DFT results

thulium cobalt carbide (TmCoC₂) (space group Amm2), (111) face | r2SCAN | r²SCAN adsorption energy E_ads of molecularly adsorbed NH₃: -0.99 eV
intermetallic La₂Al₂Sn (space group Cmcm), (010) face | r2SCAN | r²SCAN adsorption energy E_ads of molecularly adsorbed NH₃: -0.64 eV
intermetallic Sr₂Ag₂Al (space group Immm), (110) face | r2SCAN | r²SCAN adsorption energy E_ads of molecularly adsorbed NH₃: -0.74 eV
intermetallic La₈Sn₅Bi (space group I-4), (310) face | r2SCAN | r²SCAN adsorption energy E_ads of molecularly adsorbed NH₃: -1.06 eV
titanium indium boride (Ti₃InB) (space group Pm-3m), (100) face | r2SCAN | r²SCAN adsorption energy E_ads of molecularly adsorbed NH₃: -1.11 eV
Sc₄AsSe₄ (space group I4/m), (001) face | r2SCAN | r²SCAN adsorption energy E_ads of molecularly adsorbed NH₃: -1.09 eV